* orthorhombic SrCuO2: r2SCAN ΔEf -1.95 eV per atom
* GaSiO3 (P-31m): HSE06 with independent particles, at long wavelengths zero-frequency IPA birefringence from the HSE06 band structure 0.040, independent-particle refractive index n(λ → ∞) from the HSE06 band structure 1.75
* Pd6Ag2S (Fm-3m): Boltzmann equation in r2SCAN wave-like tunneling fraction of the lattice thermal conductivity at 300 K calculated with r2SCAN 17.72 %, mean relative phonon linewidth at 300 K (r2SCAN) 4.4 %
* sulvanite Cu3NbTe4 (P-43m): r2SCAN+rVV10, quasi-harmonic to first order r2SCAN average linear TEC in the range 300–1000 K 12.7 10⁻⁶/K, thermal pressure coefficient αK_T at 300 K calculated with r²SCAN 1.39 MPa/K, Grüneisen γ (300 K, r²SCAN) 0.90, average linear CTE at 300 K (r2SCAN) 12.3 10⁻⁶/K